Calculated properties

[r²SCAN+rVV10] TeO₂ (amorphous), reaction Te-O + H2O → Te-OH + H-O of one molecule with one Te-O bond, at one 1.86 Å bond picked as typical, with the attacked Te bonded to 4 O, and the leaving O to 2 Te at an angle of 156° to the bond, with the molecule beside it, before it reacts (remark: a learned potential made the glass): distance from the attacked Te to the leaving O = 1.87 Å, distance from the attacked Te to the molecule's O = 3.66 Å, distance from the molecule's O to the transferred H = 0.99 Å, distance from the leaving O to the transferred H = 1.68 Å